transition-state theory on r²SCAN+rVV10 predicts that the reaction O-H* + MoO2Cl2 → O-MoO2Cl* + HCl at a full inhibitor layer of acetic acid (bound by AcOH + OH* → C2H3O2* + H2O; 5.7 per nm²), less one molecule per cell, on wurtzite-structure (B4) CoO(0001) with 5.7 bridging OH per nm², standing in for the native oxide of cobalt (10 Pa gas pressure, 1.40 nm² cell) (remark: not checked against measurements; a higher saddle may lie on the way; with estimated vibrations) has a lg(r_net / s⁻¹) per site, competing pathways excluded, T = 250 °C of 4.2, a lg(r_net / s⁻¹) per site, competing pathways excluded, T = 400 °C of 4.2 and a lg(r_net / s⁻¹) per site, competing pathways excluded, T = 550 °C of 4.1.
rev-vdW-DF2//r²SCAN+rVV10 gives the reaction N-H* + Mo(MeCp)(CO)2(NO) → N-Mo(CO)2(NO)* + MeCpH (Mo(MeCp)(CO)2(NO) = dicarbonyl(methylcyclopentadienyl)(nitrosyl)molybdenum) at a full inhibitor layer of acetic acid (bound by AcOH + NH2* → C2H3O2* + NH3; 4.3 per nm²), less one molecule per cell, on amorphous Si3N4 with 4.3 NH2 and 4.3 NH per nm² (1.16 nm² cell) (remark: not checked against measurements; its edge-sharing tetrahedra may be unusually reactive; one patch of a glass that a learned potential made; the slab has a lower form) an apparent barrier (transition state vs. separated reactants) of 1.70 eV, an ETS − EIS, with the adsorbed state as initial state (IS) of 2.42 eV, a TS energy on the inhibited surface relative to that on the uninhibited surface, each at its best site of 0.97 eV, a ΔEr for forming the adsorbed products from the non-interacting reactants of 1.33 eV and a net reaction energy with reactants and products at infinite separation of 1.14 eV.
transition-state theory on r²SCAN-D4//PBE0-D3(BJ) predicts that the gas-phase reaction RuHF2 → RuF + HF (remark: not checked against measurements; the saddle lies below the separated products; spin-orbit coupling is treated only roughly) has a log10 of the first-order rate coefficient at the high-pressure limit, in s⁻¹, at 200 °C of -9.6, a log10 of the first-order rate coefficient at the high-pressure limit, in s⁻¹, at 300 °C of -5.1 and a log10 of the first-order rate coefficient at the high-pressure limit, in s⁻¹, at 400 °C of -2.0.
r²SCAN-D4//ωB97X-D3(BJ) predicts that the Ga(OH) + F channel of gas-phase GaF(OH) dissociation (remark: not checked against measurements) has a BDE at 0 K of 3.40 eV.